{"formula": "fluorine interstitial (F_i) in amorphous InGaZnO4", "case": "q = -1, Ga–F–In bridging fluoride, 1.93 Å to Ga and 2.13 Å to In", "xc": "r2SCAN meta-GGA", "remark": "a learned potential made the glass", "harmonic wavenumber of the highest localised defect vibration (host immobilised) [cm⁻¹]": 395, "atoms-in-molecules (AIM) charge on that fluorine atom [e]": -0.77}
{"formula": "substitutional F on the O site in amorphous In-Ga-O (In:Ga = 2:1)", "case": "charge -1, as a fluoride ion, with two electrons trapped near it, with F bonded to Ga at 1.88 Å, In at 2.22 Å, In at 2.64 Å", "xc": "r2SCAN meta-GGA", "remark": "a learned potential made the glass", "harmonic wavenumber of the highest localised defect vibration (host immobilised) [cm⁻¹]": 434, "atoms-in-molecules (AIM) charge on that fluorine atom [e]": -0.80}
{"formula": "F on O's site in amorphous In-Ga-Zn oxide (In:Ga:Zn = 1:1:2)", "case": "charge +1, as a fluoride ion, with F bonded to Zn at 2.05 Å, Zn at 2.06 Å, In at 2.29 Å", "xc": "r2SCAN meta-GGA", "remark": "a learned potential made the glass", "harmonic wavenumber of the highest localised defect vibration (host immobilised) [cm⁻¹]": 319, "atoms-in-molecules (AIM) charge on that fluorine atom [e]": -0.78}
{"formula": "substitutional F on the O site in amorphous Ga-Zn-O (Ga:Zn = 5:1)", "case": "charge state +1, F⁻ ion bound to Ga (1.89 Å) and Ga (1.97 Å)", "xc": "r2SCAN meta-GGA", "remark": "a learned potential made the glass", "harmonic wavenumber of the highest localised defect vibration (host immobilised) [cm⁻¹]": 496, "atoms-in-molecules (AIM) charge on that fluorine atom [e]": -0.79}
{"formula": "one added water molecule (whole or as two hydroxyls) in amorphous In-Ga-Zn oxide (In:Ga:Zn = 1:1:4)", "case": "charge 0, as two hydroxyls, with O bonded to Zn at 1.97 Å, Zn at 1.98 Å, Zn at 2.00 Å, and O bonded to Zn at 1.88 Å, Zn at 2.10 Å, Ga at 2.14 Å", "xc": "r2SCAN meta-GGA", "remark": "a learned potential made the glass", "harmonic wavenumber of the highest localised defect vibration (host immobilised) [cm⁻¹]": 2790, "average net Bader charge on that O [e]": -1.31}
{"formula": "Cl interstitial in an amorphous In-Zn mixed oxide (In:Zn = 2:1 by moles of metal)", "case": "charge -1, as a chloride ion, with Cl bonded to Zn at 2.43 Å, In at 2.55 Å", "xc": "r2SCAN meta-GGA", "remark": "a learned potential made the glass", "harmonic wavenumber of the highest localised defect vibration (host immobilised) [cm⁻¹]": 244, "atoms-in-molecules (AIM) charge on that chlorine atom [e]": -0.66}
{"formula": "Cl on O's site in amorphous In-Ga-Zn oxide (In:Ga:Zn = 10:1:1)", "case": "charge +1, as a chloride ion, with Cl bonded to Zn at 2.39 Å, In at 2.49 Å, In at 2.66 Å", "xc": "r2SCAN meta-GGA", "remark": "a learned potential made the glass", "harmonic wavenumber of the highest localised defect vibration (host immobilised) [cm⁻¹]": 301, "atoms-in-molecules (AIM) charge on that chlorine atom [e]": -0.66}
{"formula": "one Cl atom replacing one O atom in amorphous In-Ga-Zn oxide (In:Ga:Zn atomic ratio 1:2:1)", "case": "charge -1, as a chloride ion, with two electrons trapped near it, with Cl bonded to Zn at 2.33 Å, Ga at 2.48 Å", "xc": "r2SCAN meta-GGA", "remark": "a learned potential made the glass", "harmonic wavenumber of the highest localised defect vibration (host immobilised) [cm⁻¹]": 250, "atoms-in-molecules (AIM) charge on that chlorine atom [e]": -0.67}
{"formula": "interstitial O in amorphous In-Ga-Zn oxide (In:Ga:Zn = 1:3:2)", "case": "charge -2, as an oxide ion, with O bonded to Ga at 1.86 Å, Zn at 1.94 Å, Zn at 2.02 Å, Zn at 2.43 Å", "xc": "r2SCAN meta-GGA", "remark": "a learned potential made the glass", "harmonic wavenumber of the highest localised defect vibration (host immobilised) [cm⁻¹]": 658, "atoms-in-molecules (AIM) charge on that oxygen atom [e]": -1.32}
{"formula": "one added water molecule (whole or as two hydroxyls) in amorphous Ga-Zn oxide (Ga:Zn = 2:1)", "case": "charge 0, as two hydroxyls, with O bonded to Ga at 1.87 Å, Zn at 2.12 Å, and O bonded to Ga at 1.92 Å, Zn at 2.05 Å, Zn at 2.16 Å", "xc": "r2SCAN meta-GGA", "remark": "a learned potential made the glass", "harmonic wavenumber of the highest localised defect vibration (host immobilised) [cm⁻¹]": 3503, "average net Bader charge on that O [e]": -1.29}
{"formula": "F_i defect in amorphous In-Ga-Zn oxide, cation ratio In:Ga:Zn = 3:1:2", "case": "charge -1, as a fluoride ion, with F bonded to Zn at 2.02 Å, Zn at 2.07 Å, In at 2.31 Å", "xc": "r2SCAN meta-GGA", "remark": "a learned potential made the glass", "harmonic wavenumber of the highest localised defect vibration (host immobilised) [cm⁻¹]": 384, "atoms-in-molecules (AIM) charge on that fluorine atom [e]": -0.81}
{"formula": "O interstitial in an amorphous In-Zn mixed oxide (In:Zn = 5:1 by moles of metal)", "case": "charge -2, as an oxide ion, with O bonded to In at 2.11 Å, In at 2.12 Å, In at 2.20 Å, In at 2.25 Å", "xc": "r2SCAN meta-GGA", "remark": "a learned potential made the glass", "harmonic wavenumber of the highest localised defect vibration (host immobilised) [cm⁻¹]": 569, "atoms-in-molecules (AIM) charge on that oxygen atom [e]": -1.30}
{"formula": "one F atom replacing one O atom in amorphous In-Ga-Zn oxide (In:Ga:Zn atomic ratio 2:1:1)", "case": "charge +1, as a fluoride ion, with F bonded to Zn at 2.15 Å, In at 2.27 Å, In at 2.30 Å, Zn at 2.35 Å", "xc": "r2SCAN meta-GGA", "remark": "a learned potential made the glass", "harmonic wavenumber of the highest localised defect vibration (host immobilised) [cm⁻¹]": 313, "atoms-in-molecules (AIM) charge on that fluorine atom [e]": -0.81}
{"formula": "substitutional N on the O site in amorphous Ga-Zn-O (Ga:Zn = 1:2)", "case": "charge -1, as a nitride ion, with N bonded to Zn at 1.86 Å, Ga at 1.91 Å, Zn at 2.02 Å, Zn at 2.08 Å", "xc": "r2SCAN meta-GGA", "remark": "a learned potential made the glass", "harmonic wavenumber of the highest localised defect vibration (host immobilised) [cm⁻¹]": 699, "atoms-in-molecules (AIM) charge on that nitrogen atom [e]": -1.53}
{"formula": "Cl interstitial in an amorphous In-Zn mixed oxide (In:Zn = 1:1 by moles of metal)", "case": "charge -1, as a chloride ion, with Cl bonded to Zn at 2.56 Å, In at 2.62 Å, In at 2.80 Å", "xc": "r2SCAN meta-GGA", "remark": "a learned potential made the glass", "harmonic wavenumber of the highest localised defect vibration (host immobilised) [cm⁻¹]": 214, "atoms-in-molecules (AIM) charge on that chlorine atom [e]": -0.67}
{"formula": "interstitial F in amorphous In-Ga-Zn oxide (In:Ga:Zn = 2:1:2)", "case": "charge -1, as a fluoride ion, with F bonded to Zn at 2.07 Å, In at 2.12 Å, In at 2.48 Å", "xc": "r2SCAN meta-GGA", "remark": "a learned potential made the glass", "harmonic wavenumber of the highest localised defect vibration (host immobilised) [cm⁻¹]": 424, "atoms-in-molecules (AIM) charge on that fluorine atom [e]": -0.80}
{"formula": "F on O's site in amorphous In-Ga oxide (In:Ga = 1:5)", "case": "charge +1, as a fluoride ion, with F bonded to Ga at 1.87 Å, Ga at 1.94 Å", "xc": "r2SCAN meta-GGA", "remark": "a learned potential made the glass", "harmonic wavenumber of the highest localised defect vibration (host immobilised) [cm⁻¹]": 519, "atoms-in-molecules (AIM) charge on that fluorine atom [e]": -0.79}
{"formula": "F_i defect in amorphous In-Ga-Zn oxide, cation ratio In:Ga:Zn = 3:2:1", "case": "charge -1, as a fluoride ion, with F bonded to In at 2.14 Å, In at 2.26 Å, Ga at 2.31 Å", "xc": "r2SCAN meta-GGA", "remark": "a learned potential made the glass", "harmonic wavenumber of the highest localised defect vibration (host immobilised) [cm⁻¹]": 384, "atoms-in-molecules (AIM) charge on that fluorine atom [e]": -0.80}
{"formula": "one F atom replacing one O atom in amorphous In-Ga-Zn oxide (In:Ga:Zn atomic ratio 3:1:1)", "case": "charge -1, as a fluoride ion, with two electrons trapped near it, with F bonded to Zn at 2.01 Å, In at 2.32 Å", "xc": "r2SCAN meta-GGA", "remark": "a learned potential made the glass; in a larger cell the conduction band may take its electrons", "harmonic wavenumber of the highest localised defect vibration (host immobilised) [cm⁻¹]": 395, "atoms-in-molecules (AIM) charge on that fluorine atom [e]": -0.81}
{"formula": "one F atom replacing one O atom in amorphous In-Ga-Zn oxide (In:Ga:Zn atomic ratio 5:1:3)", "case": "charge -1, as a fluoride ion, with two electrons trapped near it, with F bonded to In at 2.06 Å, In at 2.13 Å", "xc": "r2SCAN meta-GGA", "remark": "a learned potential made the glass; in a larger cell the conduction band may take its electrons", "harmonic wavenumber of the highest localised defect vibration (host immobilised) [cm⁻¹]": 472, "atoms-in-molecules (AIM) charge on that fluorine atom [e]": -0.79}
{"formula": "fluorine interstitial (F_i) in amorphous Ga2O3", "case": "charge state -1, F⁻ ion bound to Ga (1.83 Å) and Ga (2.23 Å)", "xc": "r2SCAN meta-GGA", "remark": "a learned potential made the glass", "harmonic wavenumber of the highest localised defect vibration (host immobilised) [cm⁻¹]": 509, "atoms-in-molecules (AIM) charge on that fluorine atom [e]": -0.78}
{"formula": "substitutional Cl on the O site in amorphous In-Zn-O (In:Zn = 1:5)", "case": "charge -1, as a chloride ion, with two electrons trapped near it, with Cl bonded to Zn at 2.39 Å, Zn at 2.46 Å, Zn at 2.51 Å, In at 2.95 Å", "xc": "r2SCAN meta-GGA", "remark": "a learned potential made the glass; the ion has left its site, so it's more like an interstitial near a neutral vacancy; in a larger cell the conduction band may take its electrons", "harmonic wavenumber of the highest localised defect vibration (host immobilised) [cm⁻¹]": 291, "atoms-in-molecules (AIM) charge on that chlorine atom [e]": -0.67}
{"formula": "H2O/2OH defect from one additional water molecule in amorphous In-Ga-Zn-O (cation composition 1:4:1)", "case": "charge 0, as two hydroxyls, with O bonded to Ga at 1.97 Å, In at 2.19 Å, and O bonded to Ga at 1.97 Å, Ga at 2.04 Å, Zn at 2.44 Å", "xc": "r2SCAN meta-GGA", "remark": "a learned potential made the glass", "harmonic wavenumber of the highest localised defect vibration (host immobilised) [cm⁻¹]": 3719, "average net Bader charge on that O [e]": -1.29}
{"formula": "substitutional N on the O site in amorphous Ga-Zn-O (Ga:Zn = 1:5)", "case": "charge q = -1, nitride species, bond distances in Å: N-Ga 1.86, N-Zn 1.87, N-Zn 1.95, N-Zn 2.04", "xc": "r2SCAN meta-GGA", "remark": "a learned potential made the glass", "harmonic wavenumber of the highest localised defect vibration (host immobilised) [cm⁻¹]": 691, "atoms-in-molecules (AIM) charge on that nitrogen atom [e]": -1.53}